Computed values

According to r²SCAN, monoclinic YAuC in C2/m has a computed band gap of 0.00 eV.
According to HSE06, monoclinic Na2AuP in C2/c has a computed band gap of 1.04 eV.
According to r2SCAN+U+rVV10, monoclinic Fe2O(CO2)F4 in P21/c has a density of 3.08 g/cm³ and an energy above competing phases of 82 meV/atom.
According to r²SCAN, the (131) face of monoclinic La2ThSc3Bi4Sb2 in C2/m has a work function of 3.68 eV.
According to MPB, on r2SCAN with the gap of HSE06, MgBe3SiN4 in P42/m has a shortest wavelength at which a waveguide's dispersion is anomalous of 516 nm.
According to r²SCAN, cubic thallium monoselenide in Fm-3m has a density of 8.65 g/cm³, an energy above competing phases of 44 meV/atom, a cohesive energy of 2.64 eV/atom and a states at Fermi level of 0.57 per eV per atom. Experimentally, TlSe (tetragonal, I4/mcm) has a density of 8.2 g/cm³.
At the r²SCAN level, the (10-11) surface of KF in P63/mmc shows a surface energy of 0.39 J/m2.
At the HSE06 level, Ca2Ti3O8 in Cmmm shows a computed least direct gap of 3.53 eV.
At the r²SCAN level, trigonal BaSnTeO6 in P312 shows an energy of formation of -1.97 eV/atom.
According to r²SCAN, monoclinic KTe2 in C2/c has a volume of 39.0 Å³/atom.
According to HSE06, orthorhombic Zr3SnO8 in Pmmm has a computed band gap of 4.12 eV.
According to r²SCAN, YNiZnSi2 in P4/nmm has an energy of formation of -0.71 eV/atom.
According to GGA-PBEsol, hexagonal Sc4ZrP5 in P63/mmc has a logarithmic mean energy of the phonons that couple of 22.6 meV, a London penetration depth without defects of 103 nm, a coherence length without defects of 259 nm, a spread of the superconducting gap over the Fermi surface of 113 % and a product of λ and the phonons' mean square energy of 344 meV².
At the GGA-PBEsol level, the (10-13) face of hexagonal AlTi4N3 in P63/mmc shows a surface energy of 2.38 J/m2.
At the r2SCAN+rVV10 level, hexagonal KAl2GeAs in P63mc shows a net moment of 0.00 μB/atom.
According to r²SCAN, cubic Sc3CdN in Pm-3m has an energy of formation of -1.12 eV/atom.